Calculated properties

| crystal | case | method | remark | result |
|---|---|---|---|---|
| aqueous oxidation of the Si-H bond of Si(OH)-H on an edge of a ten-atom cage cut from silicon and capped with H, as on a (100) face (a cluster model of silicon) by peracetic acid with HF | 3 further explicit waters, etchant at 1 mol/L, its parts already together, an alternative to the lowest path found, one-step oxidation | r2SCAN-D4/SMD//B3LYP-D4 | this method missed its lab check | ΔG‡(25 °C, largest rise from reactants or any earlier minimum) 54.4 kJ mol⁻¹ |
| HF2⁻-induced Ge–Ge cleavage of GeH2(GeH3)-GeH3 in water (cluster model for Ge) | no further explicit waters, etchant at 1 mol/L, direct path with no adduct | ωB97M-V/C-PCM//B3LYP-D4 | this method missed its lab check; with so few waters the barrier may be far off; ωB97M-V's barriers for Ge and SiGe are far above those from measured etch rates | ΔG‡(25 °C, largest rise from reactants or any earlier minimum) 130.2 kJ mol⁻¹; log10 of the Eyring rate constant per bond (s⁻¹) at 25 °C and 1 M etchant -10.0 |
| attack of H3PO4(aq) that breaks the Si–N bond of Si(NH2)3-NH2 (a cluster representing silicon nitride) | no further explicit waters, etchant at 1 mol/L, associative path | r2SCAN-D4/SMD//B3LYP-D4 | this method missed its lab check; ωB97M-V's Si-N barriers are far below those from measured etch rates | ΔG‡(25 °C, largest rise from reactants or any earlier minimum) 37.4 kJ mol⁻¹; log10 of the Eyring rate constant per bond (s⁻¹) at 25 °C and 1 M etchant 6.2 |
| Si-Si cleavage by HF2⁻(aq) in silicon modeled as the SiH3-SiH3 cluster | 2 further explicit waters, etchant at 1 mol/L, an alternative to the lowest path found, associative path | LC-ωPBE-D3(BJ)/SMD//B3LYP-D4 | this method missed its lab check | ΔG‡(25 °C, largest rise from reactants or any earlier minimum) 108.4 kJ mol⁻¹ |
| oxidation of the Si-H bond of Si(SiH3)3-H by H2O2 in HF-containing aqueous solution, Si(SiH3)3-H modelling Si | 3 further explicit waters, etchant at 1 mol/L, its parts already together, one-step oxidation | r2SCAN-D4/SMD//B3LYP-D4 | this method missed its lab check; another saddle is lower in this method | ΔG‡(25 °C, largest rise from reactants or any earlier minimum) 103.9 kJ mol⁻¹; lg(k/s⁻¹) per bond from Eyring theory at 25 °C and c(preassociated etchant) = 1 mol/L -5.4 |
| the aqueous cleavage of the Si-N bond of Si(NH2)(OH)2-NH2 (a cluster model of silicon nitride) by two HF | 3 further explicit waters, etchant at 1 mol/L, its parts already together, an alternative to the lowest path found, associative path | ωB97M-V/C-PCM//B3LYP-D4 | this method missed its lab check; ωB97M-V's Si-N barriers are far below those from measured etch rates | ΔG‡(25 °C, largest rise from reactants or any earlier minimum) 40.0 kJ mol⁻¹ |
| aqueous cleavage of the Ge-O bond of GeH(GeH3)2-OH (a cluster model of germanium) by OH⁻ | 3 further explicit waters, etchant at 1 mol/L, associative path | r2SCAN-D4/SMD//B3LYP-D4 | this method missed its lab check | ΔG‡(25 °C, largest rise from reactants or any earlier minimum) 32.8 kJ mol⁻¹; log10 of the Eyring rate constant per bond (s⁻¹) at 25 °C and 1 M etchant 7.0 |
| HCl-induced splitting of YCl2(H2O)-OY(OH)2(H2O) (Y2O3 model cluster) at its Y–O bond under aqueous conditions | 3 further explicit waters, etchant at 1 mol/L, its parts already together, an alternative to the lowest path found, a path on which the metal first binds the new group | PBE0-D3(BJ)/SMD//B3LYP-D4 | this method missed its lab check; the metal has fewer neighbors than in many solids, so may react far more easily than its film; the metal may hold too few waters; ωB97M-V's barriers on metals are below measured ones; forms with a further bridge, which can be much lower, were left out | ΔG‡(25 °C, largest rise from reactants or any earlier minimum) 47.1 kJ mol⁻¹ |
| SiH3-SiH3 + F⁻ in water, Si-Si bond cleavage (cluster model of silicon) | no further explicit waters, etchant at 1 mol/L, associative path | PBE0-D3(BJ)/SMD//B3LYP-D4 | this method missed its lab check; rough, as its top isn't a saddle; with so few waters the barrier may be far off | ΔG‡(25 °C, largest rise from reactants or any earlier minimum) 45.5 kJ mol⁻¹; log10 of the Eyring rate constant per bond (s⁻¹) at 25 °C and 1 M etchant 4.8 |
| the aqueous cleavage of the Si-N bond of Si(OH)3-NHSiH3 (a cluster model of silicon nitride) by acid hydrolysis with H3O⁺ | 2 further explicit waters, etchant at 1 mol/L, associative path | DLPNO-CCSD(T)/CBS//B3LYP-D4 plus ωB97M-V/SMD solvation | this method missed its lab check; ωB97M-V's Si-N barriers are far below those from measured etch rates | ΔG‡(25 °C, largest rise from reactants or any earlier minimum) 38.3 kJ mol⁻¹; log10 of the Eyring rate constant per bond (s⁻¹) at 25 °C and 1 M etchant 6.1 |
| oxidative attack of H2O2 on the Si–Si bond of the SiGe model cluster SiF3-Si(GeH3)3 in aqueous solution | 3 further explicit waters, etchant at 1 mol/L, multistep oxidation | ωB97M-V/SMD//B3LYP-D4 | this method missed its lab check | ΔG‡(25 °C, largest rise from reactants or any earlier minimum) 67.7 kJ mol⁻¹; log10 of the Eyring rate constant per bond (s⁻¹) at 25 °C and 1 M etchant 0.9; dilute-limit log k at 25 °C (k = second-order Eyring rate constant per bond in M⁻¹ s⁻¹) 0.9 |
| aqueous oxidation of the Si-Si bond of Si(OH)-Si at a corner of a ten-atom cage cut from silicon and capped with H, as on a (111) face (a cluster model of silicon) by H2SO5 | 3 further explicit waters, etchant at 1 mol/L, its parts already together, multistep oxidation | ωB97M-V/C-PCM//B3LYP-D4 | this method missed its lab check | ΔG‡(25 °C, largest rise from reactants or any earlier minimum) 99.2 kJ mol⁻¹; lg(k/s⁻¹) per bond from Eyring theory at 25 °C and c(preassociated etchant) = 1 mol/L -4.6 |